Relaxed structures from a DFT study of Al(CH3)2Cl adsorbed on Al-terminated RuAl(100) precovered with 2.5 (EtCp) per nm²

They can include metastable forms and reference structures, such as a clean host or a free molecule. Learned potentials proposed many of the starting structures, and made any amorphous part.

A slab (Al73C30ClH42Ru54), relaxed in rev-vdW-DF2 with the first 72 atoms held:
200
Lattice="12.6974 0 0 0 12.6974 0 0 0 27.5" pbc="T T F"
Al 0 0 6
Al 4.233 0 6
Al 8.465 0 6
Al 2.116 2.116 6
Al 6.349 2.116 6
Al 10.581 2.116 6
Al 0 4.233 6
Al 4.233 4.233 6
Al 8.465 4.233 6
Al 2.116 6.349 6
Al 6.349 6.349 6
Al 10.581 6.349 6
Al 0 8.465 6
Al 4.233 8.465 6
Al 8.465 8.465 6
Al 2.116 10.581 6
Al 6.349 10.581 6
Al 10.581 10.581 6
Ru 2.116 0 7.496
Ru 6.349 0 7.496
Ru 10.581 0 7.496
Ru 0 2.116 7.496
Ru 4.233 2.116 7.496
Ru 8.465 2.116 7.496
Ru 2.116 4.233 7.496
Ru 6.349 4.233 7.496
Ru 10.581 4.233 7.496
Ru 0 6.349 7.496
Ru 4.233 6.349 7.496
Ru 8.465 6.349 7.496
Ru 2.116 8.465 7.496
Ru 6.349 8.465 7.496
Ru 10.581 8.465 7.496
Ru 0 10.581 7.496
Ru 4.233 10.581 7.496
Ru 8.465 10.581 7.496
Al 0 0 8.993
Al 4.233 0 8.993
Al 8.465 0 8.993
Al 2.116 2.116 8.993
Al 6.349 2.116 8.993
Al 10.581 2.116 8.993
Al 0 4.233 8.993
Al 4.233 4.233 8.993
Al 8.465 4.233 8.993
Al 2.116 6.349 8.993
Al 6.349 6.349 8.993
Al 10.581 6.349 8.993
Al 0 8.465 8.993
Al 4.233 8.465 8.993
Al 8.465 8.465 8.993
Al 2.116 10.581 8.993
Al 6.349 10.581 8.993
Al 10.581 10.581 8.993
Ru 2.116 0 10.489
Ru 6.349 0 10.489
Ru 10.581 0 10.489
Ru 0 2.116 10.489
Ru 4.233 2.116 10.489
Ru 8.465 2.116 10.489
Ru 2.116 4.233 10.489
Ru 6.349 4.233 10.489
Ru 10.581 4.233 10.489
Ru 0 6.349 10.489
Ru 4.233 6.349 10.489
Ru 8.465 6.349 10.489
Ru 2.116 8.465 10.489
Ru 6.349 8.465 10.489
Ru 10.581 8.465 10.489
Ru 0 10.581 10.489
Ru 4.233 10.581 10.489
Ru 8.465 10.581 10.489
Al 8.464 0 11.968
Al 12.691 0.015 11.96
Al 2.111 2.13 11.955
Al 6.352 2.115 11.972
Al 10.585 2.114 11.955
Al 0.011 4.222 11.974
Al 4.23 4.234 11.98
Al 8.446 4.237 11.972
Al 6.357 6.325 11.961
Al 2.12 6.35 11.968
Al 10.579 6.36 11.969
Al 4.22 8.467 11.956
Al 8.481 8.469 11.964
Al 12.69 8.457 11.961
Al 2.133 10.573 11.961
Al 6.34 10.595 11.971
Al 10.572 10.574 11.96
Al 4.25 12.696 11.963
Ru 6.361 8.458 13.447
Ru 10.597 0.001 13.534
Ru 0 2.102 13.548
Ru 4.237 2.145 13.504
Ru 8.464 2.11 13.523
Ru 2.103 4.24 13.548
Ru 10.597 4.253 13.489
Ru 4.247 6.317 13.519
Ru 12.691 6.338 13.508
Ru 8.476 6.368 13.534
Ru 2.118 8.476 13.543
Ru 0.014 10.6 13.465
Ru 8.459 10.585 13.523
Ru 2.114 12.696 13.474
Ru 6.32 4.246 13.593
Ru 10.554 8.442 13.568
Ru 4.218 10.587 13.572
Ru 6.362 12.666 13.573
Al 2.119 2.111 14.743
Al 10.579 2.14 14.748
Al 4.267 8.441 14.734
Al 12.686 8.498 14.74
Al 10.612 10.576 14.749
Al 4.221 0.033 14.755
Al 6.346 2.102 14.783
Al 8.488 4.242 14.763
Al 2.127 6.346 14.782
Al 6.363 6.402 14.812
Al 8.495 12.687 14.828
Al 12.668 4.218 14.909
Al 10.582 6.32 14.916
Al 8.411 8.493 14.903
Al 6.344 10.488 14.872
Al 2.061 10.613 14.885
Al 0.028 12.652 14.904
Al 4.158 4.215 15.021
H 0.215 6.502 17.033
C 12.115 5.771 17.133
H 3.944 6.574 17.084
C 7.995 8.984 17.107
C 1.65 11.36 17.124
H 2.708 11.622 17.143
C 0.575 12.34 17.102
H 0.748 0.717 17.212
H 3.293 1.394 17.157
H 11.273 1.7 17.197
H 5.268 4.248 17.173
C 4.17 4.325 17.161
C 12.287 4.368 17.226
C 10.731 6.064 17.203
H 8.972 9.456 17.197
C 6.749 9.716 17.224
H 0.548 3.878 17.41
H 10.341 7.058 17.407
C 7.697 7.634 17.434
H 3.603 8.678 17.358
H 6.68 10.797 17.357
C 10.997 3.803 17.532
C 10.058 4.824 17.505
C 3.579 5.628 17.471
H 8.402 6.813 17.491
Cl 8.582 12.528 17.5
C 5.742 8.812 17.614
H 10.843 8.914 17.576
C 1.097 10.15 17.599
C 12.11 11.674 17.589
H 8.994 4.714 17.72
C 6.321 7.517 17.688
H 1.634 9.213 17.745
H 11.138 12.141 17.731
H 9.683 2.162 17.812
H 7.278 3.244 17.814
H 4.204 10.262 17.829
C 10.753 2.381 17.904
C 12.418 10.33 17.863
C 3.426 3.371 17.996
H 5.822 6.606 18.011
C 4.348 9.184 18.008
H 4.75 1.692 18.056
C 3.657 1.895 18.084
C 2.537 5.458 18.356
C 11.494 9.274 18.392
Al 6.999 0.829 18.651
C 2.453 4.068 18.69
H 1.889 6.242 18.75
H 12.092 8.398 18.697
C 7.164 2.766 18.801
H 3.217 0.143 19.313
C 3.024 1.224 19.3
H 1.932 1.353 19.294
C 11.228 2.051 19.328
H 6.28 3.203 19.291
H 9.979 10.579 19.277
H 5.239 11.742 19.276
H 12.309 2.228 19.434
H 8.053 3.026 19.399
H 1.73 3.64 19.384
C 4.035 8.841 19.471
H 11.034 0.998 19.582
H 4.094 7.756 19.64
C 10.626 9.737 19.566
H 3.025 9.179 19.747
C 6.071 12.245 19.788
H 9.973 8.923 19.915
H 10.713 2.692 20.06
H 4.757 9.33 20.141
H 6.772 11.458 20.107
H 3.408 1.661 20.235
H 11.255 10.066 20.407
H 5.657 0.041 20.681

A slab (Al72C28H36Ru54), relaxed in rev-vdW-DF2 with the first 72 atoms held:
190
Lattice="12.6974 0 0 0 12.6974 0 0 0 30" pbc="T T F"
Al 0 0 6
Al 4.233 0 6
Al 8.465 0 6
Al 2.116 2.116 6
Al 6.349 2.116 6
Al 10.581 2.116 6
Al 0 4.233 6
Al 4.233 4.233 6
Al 8.465 4.233 6
Al 2.116 6.349 6
Al 6.349 6.349 6
Al 10.581 6.349 6
Al 0 8.465 6
Al 4.233 8.465 6
Al 8.465 8.465 6
Al 2.116 10.581 6
Al 6.349 10.581 6
Al 10.581 10.581 6
Ru 2.116 0 7.496
Ru 6.349 0 7.496
Ru 10.581 0 7.496
Ru 0 2.116 7.496
Ru 4.233 2.116 7.496
Ru 8.465 2.116 7.496
Ru 2.116 4.233 7.496
Ru 6.349 4.233 7.496
Ru 10.581 4.233 7.496
Ru 0 6.349 7.496
Ru 4.233 6.349 7.496
Ru 8.465 6.349 7.496
Ru 2.116 8.465 7.496
Ru 6.349 8.465 7.496
Ru 10.581 8.465 7.496
Ru 0 10.581 7.496
Ru 4.233 10.581 7.496
Ru 8.465 10.581 7.496
Al 0 0 8.993
Al 4.233 0 8.993
Al 8.465 0 8.993
Al 2.116 2.116 8.993
Al 6.349 2.116 8.993
Al 10.581 2.116 8.993
Al 0 4.233 8.993
Al 4.233 4.233 8.993
Al 8.465 4.233 8.993
Al 2.116 6.349 8.993
Al 6.349 6.349 8.993
Al 10.581 6.349 8.993
Al 0 8.465 8.993
Al 4.233 8.465 8.993
Al 8.465 8.465 8.993
Al 2.116 10.581 8.993
Al 6.349 10.581 8.993
Al 10.581 10.581 8.993
Ru 2.116 0 10.489
Ru 6.349 0 10.489
Ru 10.581 0 10.489
Ru 0 2.116 10.489
Ru 4.233 2.116 10.489
Ru 8.465 2.116 10.489
Ru 2.116 4.233 10.489
Ru 6.349 4.233 10.489
Ru 10.581 4.233 10.489
Ru 0 6.349 10.489
Ru 4.233 6.349 10.489
Ru 8.465 6.349 10.489
Ru 2.116 8.465 10.489
Ru 6.349 8.465 10.489
Ru 10.581 8.465 10.489
Ru 0 10.581 10.489
Ru 4.233 10.581 10.489
Ru 8.465 10.581 10.489
Al 4.229 0.001 11.96
Al 8.469 -0.001 11.957
Al 12.694 0.014 11.964
Al 2.104 2.12 11.965
Al 6.347 2.123 11.962
Al 10.591 2.108 11.964
Al 0.004 4.224 11.97
Al 4.245 4.227 11.973
Al 8.446 4.247 11.974
Al 6.355 6.334 11.958
Al 2.108 6.356 11.97
Al 10.589 6.354 11.967
Al 4.221 8.472 11.958
Al 8.478 8.458 11.962
Al 12.693 8.454 11.967
Al 2.133 10.569 11.966
Al 6.344 10.592 11.96
Al 10.579 10.581 11.961
Ru 10.599 0.021 13.534
Ru 4.227 2.135 13.528
Ru 8.479 2.14 13.498
Ru 10.564 4.205 13.493
Ru 2.133 4.254 13.523
Ru 4.219 6.338 13.493
Ru 8.473 6.36 13.536
Ru 6.367 8.486 13.466
Ru 0.012 10.594 13.463
Ru 8.475 10.56 13.508
Ru 2.095 12.689 13.511
Ru 6.348 12.675 13.529
Ru 12.667 2.082 13.582
Ru 6.346 4.239 13.595
Ru 0.023 6.351 13.551
Ru 2.13 8.446 13.567
Ru 10.546 8.47 13.568
Ru 4.224 10.585 13.553
Al 2.1 2.123 14.746
Al 6.361 2.096 14.743
Al 6.346 6.39 14.737
Al 8.481 12.696 14.715
Al 4.214 0.016 14.751
Al 12.691 4.218 14.759
Al 10.592 6.315 14.759
Al 4.282 8.46 14.76
Al 12.689 8.503 14.755
Al 2.072 10.574 14.84
Al 10.621 10.602 14.783
Al 10.543 2.134 14.945
Al 4.206 4.242 14.919
Al 8.493 4.253 14.897
Al 8.4 8.466 14.947
Al 6.365 10.548 14.854
Al 12.691 12.631 14.945
Al 2.134 6.323 14.953
H 6.77 2.53 17.065
H 4.677 6.379 17.051
H 1.497 2.016 17.246
C 3.829 5.718 17.185
C 2.463 6.119 17.246
C 7.961 8.736 17.181
H 8.108 10.987 17.225
C 12.696 12.221 17.17
H 7.755 1.065 17.279
C 10.19 2.342 17.27
C 3.891 4.318 17.345
H 11.195 8.268 17.273
C 7.48 10.096 17.259
H 4.282 11.213 17.313
C 1.312 11.651 17.319
H 2.242 12.216 17.315
H 12.479 0.566 17.42
C 8.87 2.89 17.358
C 11.11 3.433 17.444
C 8.991 4.298 17.403
H 2.138 7.146 17.431
H 8.988 8.46 17.434
C 11.766 11.144 17.429
H 10.411 1.295 17.494
H 12.191 3.32 17.495
H 4.806 3.74 17.499
C 10.387 4.621 17.502
C 6.824 7.908 17.492
C 6.097 10.091 17.512
H 10.686 11.268 17.544
H 5.733 12.203 17.524
C 7.63 2.105 17.634
C 1.708 4.942 17.602
H 8.169 4.988 17.602
H 10.802 5.625 17.607
H 6.856 6.823 17.608
C 5.7 8.716 17.643
C 12.479 9.959 17.65
C 1.176 10.277 17.559
C 2.564 3.847 17.653
H 1.993 9.575 17.738
H 0.64 4.947 17.811
H 3.143 1.807 17.855
H 4.692 8.382 17.896
C 5.239 11.275 17.864
C 2.232 2.42 17.978
C 11.913 8.621 18.041
H 0.027 7.872 18.061
C 7.25 2.095 19.123
H 6.336 1.504 19.289
C 1.665 2.216 19.39
C 11.212 8.643 19.407
H 10.373 9.354 19.408
C 4.945 11.366 19.369
H 0.738 2.792 19.531
H 7.072 3.117 19.487
H 1.44 1.155 19.574
H 4.306 12.235 19.591
H 8.059 1.658 19.726
H 10.814 7.648 19.663
H 4.424 10.464 19.723
H 5.878 11.463 19.945
H 2.388 2.559 20.144
H 11.913 8.949 20.198
